GGA-PBE gives monoclinic W2MoCrN4 (Cm, monoclinic) (+0.75% biaxial strain in the (100) plane) (remark: doubtful) a unit cell dimension a of 12.21 Å, a lattice parameter b of 2.852 Å, a c-axis lattice parameter of 4.946 Å, a volumetric mass density of 12.04 g/cm^3, a mean nearest-neighbor separation of 2.113 Å and a min. Cr–1NN distance of 2.073 Å.

GGA-PBE gives tetragonal MgO2 (magnesium peroxide) (I4_1/amd, tetragonal) a cell volume per atom of 13 Å3/atom.

r²SCAN gives monoclinic Nb2TiVO8 (Cm, monoclinic) (-2.4% biaxial strain in the (001) plane, other dimensions held) a magnetic moment of 0.2 μ_B/atom.

DFT-LDA gives SnBiF (P3m1) (remark: doubtful) a Fermi velocity averaged over the Fermi surface of 6.592 10⁵ m/s.

GFN1-xTB (tight binding) gives Ga3AlAs4 (Pmm2) a cell volume per atom of 23 Å3/atom.

GGA-PBEsol gives monoclinic Ca2GeO4 (calcium orthogermanate) (P2_1/c, monoclinic) a theoretical bandgap of 4.0 eV.

PBE+D3(BJ) gives monoclinic SbGaSe2Te (Cm, monoclinic) (-1.5% biaxial strain in the (100) plane) a maximum first-shell bond length around selenium of 2.929 Å and a lattice strain perpendicular to the (100) planes of 1.732 %.

MACE-MPA-0 (machine-learned potential) predicts that Pb2SnTiO6 (Amm2) has a ΔH_f of -2.0 eV/atom.

r²SCAN predicts that monoclinic TiWN (Cm, monoclinic) (-1.5% biaxial strain in the (001) plane) has a maximum first-shell bond length around titanium of 2.081 Å and a lattice strain perpendicular to the (001) planes of 1.355 %.

Tersoff (force field) predicts that cubic Si3C5 (P-43m, cubic) (-0.75% biaxial strain in the (001) plane) has an elastic strain energy of 18.05 meV per atom and an average in-plane stress (tensile positive) of -41.10 GPa.

mBJ gives Sn3SiO8 (C2/m) a theoretical direct gap E_g,dir of 2.600 eV.

MS2 gives trigonal InAl2BSb4 (P3m1, trigonal) a density of states within about 0.2 eV of the Fermi energy of 0.078 states/eV per atom.

GGA-PBE gives tetragonal tungsten trioxide (P4/ncc, tetragonal) (remark: doubtful: it includes the strain energy of another functional's geometry) a total-energy difference E − E_P21/c of 2.09 meV per atom.

PET-MAD-S 1.6 (machine-learned potential) predicts that monoclinic TaNb5AsP5 (Cm, monoclinic) has a G_VRH of 96.26 GPa, a Hill Young's modulus E_H of 242.1 GPa, an isotropic Poisson ratio (VRH) of 0.258, a polycrystalline longitudinal elastic wave velocity v_l of 6.277 km s⁻¹, a speed of sound (shear waves, polycrystal) of 3.587 km s⁻¹ and a Debye temperature from elastic constants of 469.1 K.

optB88-vdW predicts that monoclinic SnWS2Se2 (P2/m, monoclinic) (at 1 GPa) has a density of states within about 0.2 eV of the Fermi energy of 0.396 states/eV per atom.

GGA-PBE gives tetragonal Sr2SnTiO6 (P4/mmm, tetragonal) a ΔH_f of -2.6 eV/atom.